| Formula | Symmetry | Functional | Result |
|---|---|---|---|
| Sr7H12Br2 | P-6 | HSE06 | calculated minimum direct band gap 4.94 eV; calculated SOC-corrected band gap 4.76 eV |
| NaCeO2 | I4_1/amd | HSE06 | calculated minimum direct band gap 2.56 eV |
| FrTaTeO6 | P312 | HSE06 | calculated minimum direct band gap 3.72 eV; calculated SOC-corrected band gap 3.61 eV; calculated direct band gap with SOC 3.61 eV |
| LiPuBr4 | P2/m | HSE06 | calculated minimum direct band gap 3.40 eV |
| RhTeI | P2_1/m | HSE06 | calculated minimum direct band gap 1.39 eV; calculated SOC-corrected band gap 0.92 eV; calculated direct band gap with SOC 1.26 eV |
| C12H4N2S2 | P-1 | HSE06 | calculated minimum direct band gap 1.00 eV; calculated SOC-corrected band gap 1.00 eV |
| LaCeSiCl2 | P3m1 | HSE06 | calculated minimum direct band gap 0.65 eV |
| CdIBr2 | P-1 | r²SCAN+rVV10 | calculated minimum direct band gap 1.08 eV; calculated SOC-corrected band gap 0.96 eV |